r2SCAN gives the C_Si substitution at the CSL Σ5 (310)[001] symmetric tilt boundary in CaF2-structured CoSi₂ (solute on the Si site 2.5 Å away from the interface plane, boundary area of 0.89 nm² per solute atom) (remark: not checked against measurements) a segregation energy relative to a substitutional site in bulk CoSi₂ (negative = favorable segregation) of -0.69 eV.